## PbHfO3 (Amm2), (100) biaxial strain, ε = -1.2%
GLLB-SC results
harmonic mean of the directional hole effective masses: 0.670 m₀